Computed values

We ran r²SCAN on Co3KSe3 [Immm, No. 71] (remark: the magnetic order is undecided) and found that its magnetization M is 0.0 μ_B/atom.
We ran r²SCAN on Ti2FeKO6 [Imm2, No. 44] and found that its magnetization M is 0.0 μ_B/atom.